When the substitutional-interstitial Zn-C pair (Zn on the Cu site) in Cu [Fm-3m, No. 225] (supercell of 108 sites, pair distance 3.14 Å, 3 shared host neighbours, C with 6 neighbouring Cu) is calculated with RPBE on rescaled r2SCAN geometries (remark: not checked against measurements), the binding energy (positive if they attract) is 0.012 eV.